Task: estimate the r²SCAN+rVV10 with HSE06 band edges result for MgCu<sub>2</sub>(110) (Fd-3m)/SrBiO<sub>3</sub>(010) (P2<sub>1</sub>/c) (remark: this method failed a lab check: a barrier's change between two metals on one substrate).
Answer: E<sub>c</sub> − E<sub>F</sub> at the interface -0.281 eV and E<sub>F</sub> − E<sub>v</sub> at the interface 1.37 eV

Task: estimate the r²SCAN+rVV10 with HSE06 band edges result for the YScO<sub>3</sub>(001) (Pnma)/BAs(110) (F-43m) interface.
Answer: E<sub>v</sub>(YScO<sub>3</sub>) - E<sub>v</sub>(BAs) -4.70 eV and E<sub>c</sub>(YScO<sub>3</sub>) - E<sub>c</sub>(BAs) -0.152 eV

Task: estimate the r²SCAN+rVV10 result for YSe(100) (Fm-3m) on a Zn<sub>2</sub>SiO<sub>4</sub>(11-20) (R-3) substrate.
Answer: shortest distance across the interface 2.01 angstrom and interfacial dipole shift -2.31 eV

Q: What does r²SCAN+rVV10 give for Pt(111) (Fm-3m) on a TmAu(111) (Pm-3m) substrate?
A: The W<sub>sep</sub> is 4.61 J/m^2, the shortest distance across the interface is 2.59 angstrom and the contact potential difference Φ(Pt) − Φ(TmAu) is 3.04 eV.

Q: What does DFT (r2SCAN) give for Ca<sub>2</sub>Hg in #62?
A: The bulk modulus B<sub>0</sub> is 31 GPa.

Task: estimate the r²SCAN+rVV10 result for Cu<sub>3</sub>TaS<sub>4</sub>(110) (P-43m) on a CuGaS<sub>2</sub>(110) (I-42d) substrate.
Answer: W<sub>sep</sub> 0.809 J/m^2, shortest distance across the interface 2.18 angstrom and interfacial dipole shift -0.341 eV

Q: What does a dielectric-dependent hybrid + SOC give for K0.5Na0.5TaO3/Ba0.5Sr0.5TiO3 on K0.5Na0.5TaO3(001)?
A: The E<sub>v</sub>(K<sub>0.5</sub>Na<sub>0.5</sub>TaO<sub>3</sub>) - E<sub>v</sub>(Ba<sub>0.5</sub>Sr<sub>0.5</sub>TiO<sub>3</sub>) is -0.464 eV, the computed energy gap of K<sub>0.5</sub>Na<sub>0.5</sub>TaO<sub>3</sub> is 3.95 eV and the computed energy gap of Ba<sub>0.5</sub>Sr<sub>0.5</sub>TiO<sub>3</sub> is 3.29 eV.

Q: What does r²SCAN+rVV10 give for CuAl<sub>2</sub>(110) (I4/mcm) on a RuGa<sub>2</sub>(010) (Fddd) substrate (remark: this method failed a lab check: work of separation)?
A: The W<sub>sep</sub> is 3.25 J/m^2.

Task: estimate the r²SCAN+rVV10 with HSE06 band edges result for the Sr<sub>2</sub>PdO<sub>3</sub>(001) (Immm)/Nb<sub>2</sub>Se<sub>9</sub>(010) (P-1) interface.
Answer: E<sub>v</sub>(Sr<sub>2</sub>PdO<sub>3</sub>) - E<sub>v</sub>(Nb<sub>2</sub>Se<sub>9</sub>) -0.891 eV and E<sub>c</sub>(Sr<sub>2</sub>PdO<sub>3</sub>) - E<sub>c</sub>(Nb<sub>2</sub>Se<sub>9</sub>) -0.349 eV

Task: estimate the r²SCAN+rVV10 with HSE06 band edges result for the NaTmS<sub>2</sub>(10-11) (R-3m)/Y<sub>2</sub>O<sub>3</sub>(110) (Ia-3) interface (remark: 4f levels left out).
Answer: E<sub>v</sub>(NaTmS<sub>2</sub>) - E<sub>v</sub>(Y<sub>2</sub>O<sub>3</sub>) 1.76 eV and E<sub>c</sub>(NaTmS<sub>2</sub>) - E<sub>c</sub>(Y<sub>2</sub>O<sub>3</sub>) -0.752 eV

Task: estimate the r²SCAN+rVV10 with HSE06 band edges result for the 2D heterostructure LaOBr/arsenene (remark: this method failed a lab check: barrier for holes).
Answer: E<sub>v</sub>(arsenene) - E<sub>v</sub>(LaOBr) 2.26 eV

Q: What does r²SCAN+rVV10 give for La<sub>3</sub>TaO<sub>7</sub>(110) (Cmcm) on a SnSb<sub>2</sub>Te<sub>4</sub>(0001) (R-3m) substrate?
A: The W<sub>sep</sub> is 0.339 J/m^2, the shortest distance across the interface is 2.54 angstrom and the interfacial dipole shift is -0.616 eV.